Calculations on the reaction Zr* + 4 F* + SiCl4(g) → Zr vacancy + ZrF3Cl(g) + SiFCl3(g) at a top Zr atom (originally bonded to 6 F; already out on the surface, 6.4 Å from its lattice site) on fluorinated monoclinic ZrO2(-111), with 18.0 F per nm² (in a rebuilt form of the surface, 1.33 nm² cell) with rev-vdW-DF2//r2SCAN+rVV10 (remark: r2SCAN+rVV10 missed its lab check on which materials etch; the surface has many rebuilt forms, and lower ones may exist; the surface is metastable, as it has a lower form) yield an overall reaction energy per atom removed of 1.76 eV.

With rev-vdW-DF2//r2SCAN+rVV10, we obtain for the reaction Sn* + 4 F* + SiBr4(g) → Sn vacancy + SnF3Br(g) + SiFBr3(g) at a top Sn atom (originally bonded to 6 F) on SnF4(001) (1.65 nm² cell) (remark: r2SCAN+rVV10 missed its lab check on which materials etch) an overall reaction energy per atom removed of 2.18 eV.

Calculations on the reaction Sc* + 3 F* + Hacnac(g) → Sc vacancy + ScF2(acnac)(g) + HF(g) (acnac = 4-iminopent-2-en-2-olate) at a top Sc atom (originally bonded to 5 F) on (100) ScF3 at the fivefold site (1.62 nm² surface cell) with HSE06-D3(BJ)//r2SCAN+rVV10 (remark: r2SCAN+rVV10 missed its lab check on which materials etch; includes a rearrangement of the surface; the vacancy's form may be peculiar to r2SCAN+rVV10) yield an overall reaction energy per atom removed of 5.18 eV.